Computed values

formula, symmetry, functional, remark, formation energy [eV per atom]
BaAl2Ge2, I4/mmm, BEEF-vdW, doubtful: it relaxed to a cell whose proportions differ from the given one's by over 8%, -0.40
Pd2AgZn, No. 123, MACE-MPA-0 (machine-learned potential), -, -0.35
Ba2Mg2P2O, I4/mmm, SCAN, doubtful: it includes the strain energy of another functional's geometry, -1.61
CaAgSI, No. 166, LDA+SOC, doubtful: it includes the strain energy of another functional's geometry, -1.33
YCo2Ag, No. 123, DFT-PBEsol, -, 0.15
Cd2Mg2S3Se, No. 160, DFT-r2SCAN, -, -1.19
Ca2CdSe3, No. 71, DFT-r2SCAN, -, -1.50
Ag2HgHfSTe3, Cm, DFT-PBEsol, -, -0.29
LiGeN, No. 186, DFT-r2SCAN, -, -0.42
tetraarsenic pentasulfide, No. 4, rVV10, -, -0.18
TiPd2, No. 71, DFT-PBEsol, -, -0.65
SrSnSSe, No. 123, WC, -, -1.27
AgCu2SbO4, I-42m, SevenNet-l3i5 (machine-learned potential), doubtful: it relaxed to a cell whose proportions differ from the given one's by over 8%, -0.59
LiAgGa2S4, No. 82, DFT-r2SCAN, -, -0.94
Ta2V2CN, No. 6, PET-OMAD-S (machine-learned potential), -, -0.79
SnGeSi6, No. 8, optB86b-vdW, -, 0.09
Cd2HgMnS4, No. 160, BLYP, not the ground state; doubtful: it includes the strain energy of another functional's geometry, -0.67
Ti2Mo2SSe7, No. 156, DFT-HSE06, doubtful: it includes the strain energy of another functional's geometry, -0.94
InGa2As2Sb, No. 156, DFT-r2SCAN, -, -0.27
InGa2AlSb4, No. 8, r2SCAN+rVV10, doubtful: it includes the strain energy of another functional's geometry, -0.19
HfZr2Ag, No. 123, PET-OMat-S (machine-learned potential), -, -0.10
SrPd3PtAg, No. 160, DFT-HSE06, -, -0.45
Zr2TiHfN4, No. 156, DFT-PBEsol, -, -1.82
Mg3Ca, No. 225, DFT-HSE06, doubtful: it includes the strain energy of another functional's geometry, -0.05